Computed values

Calculations on a (010)-oriented ZrMoP₂ surface (space group Imm2, no. 44) (t_film = 6.8 Å) with PBEsol yield an average nearest-neighbor distance ⟨dNN⟩ of 2.487 Å, a vertical distance between the film's topmost and bottommost nuclei of 5.560 Å and a separation of the closest pair of atoms of 2.369 Å.
Calculations on a (001)-oriented TiO₂ surface (space group Pnma, no. 62) (t_film = 18.0 Å) with PBEsol yield an average nearest-neighbor distance ⟨dNN⟩ of 1.830 Å, a vertical distance between the film's topmost and bottommost nuclei of 16.77 Å and a separation of the closest pair of atoms of 1.770 Å.
Calculations on a (100)-oriented Pb₅S₂Se₂Te surface (space group I4mm, no. 107) (t_film = 6.5 Å) with PBEsol yield an average nearest-neighbor distance ⟨dNN⟩ of 2.738 Å, a vertical distance between the film's topmost and bottommost nuclei of 4.603 Å and a separation of the closest pair of atoms of 2.512 Å.
Calculations on the (11-20) surface of SnGe2SSe2 (space group P3m1) (7.9 Å film) with PBEsol yield an average nearest-neighbor distance ⟨dNN⟩ of 2.542 Å, a vertical distance between the film's topmost and bottommost nuclei of 6.105 Å and a separation of the closest pair of atoms of 2.450 Å.
With PBEsol, we obtain for the (11-20) surface of InGaAlSb3 (space group P3m1) (4.4 Å film) an average nearest-neighbor distance ⟨dNN⟩ of 2.652 Å, a vertical distance between the film's topmost and bottommost nuclei of 3.085 Å and a separation of the closest pair of atoms of 2.607 Å.
With r2SCAN+D3(BJ), we obtain for an ultrathin sheet of ZrPtS₂Se₂ (space group Pm, no. 6) (2 monolayers) an average nearest-neighbor distance ⟨dNN⟩ of 2.468 Å, a geometric thickness (center to center of the outermost atoms) of 9.177 Å and an average interlayer distance d of 5.974 Å.
Calculations on an ultrathin sheet of NbWTe₄ with PBEsol yield an average nearest-neighbor distance ⟨dNN⟩ of 2.724 Å, a geometric thickness (center to center of the outermost atoms) of 3.830 Å, a lattice parameter a of 3.526 Å, a length of lattice vector b of 6.113 Å and an average distance from Te to its 3 nearest neighbors of 2.748 Å.
With PBE+D3(BJ), we obtain for an ultrathin sheet of Ga₂TeSe (space group R3m, no. 160) (4 monolayers) an average nearest-neighbor distance ⟨dNN⟩ of 2.518 Å, a geometric thickness (center to center of the outermost atoms) of 29.17 Å and an average interlayer distance d of 8.085 Å.